At the PBEsol level, MnPdP in Pmmn (FM configuration) shows a net magnetic moment of 0.62 μB/atom.